## CaGe₂O₈Pb₃ [C2, monoclinic], +0.5% uniaxial strain parallel to [010]
DFT (r2SCAN) results
effective mass of electrons: 1.28 mₑ

## Ag₂AlF₆Na [Fm3̄m, cubic]
hybrid DFT (HSE06) results
effective mass of electrons: 0.51 mₑ